Calculated properties

* rhombohedral Cd5HgSe6 [R3, rhombohedral], Bi_Se (site 3 of 4), 1-in-12 replacement: PBEsol (remark: doubtful: the moment doesn't fit the electron count, so bands are partly filled on this k-mesh) total spin moment per cell 0.745 μB, maximum site-projected spin moment 0.189 μB
* TiCoNiZn [F-43m], Ir substituting for Co, 1 in 8: r2SCAN (remark: doubtful) energy of substitution -2.62 eV